Simulation summary

amorphous InGaZnO4 of low density (4.75 g/cm³), Zn atom (neighbours O at 1.94, 1.98, 1.99 and 2.44 Å; H at 1.78 Å; nearest metal Ga at 2.92 Å; 1.78 Å from the defect) at an O vacancy holding two H (charge 0; as two H on metals; the missing O was bonded to 2 In and 1 Zn; nearest metals In at 2.1 Å, In at 2.5 Å, Zn at 2.5 Å, Zn at 2.6 Å and Zn at 3.7 Å)
functional: HSE06 ΔSCF on r2SCAN geometries
remark: not checked against measurements; a learned potential made the glass
core-level Zn 2p binding-energy shift (relative to its element's mean in the defect-free film): 0.40 eV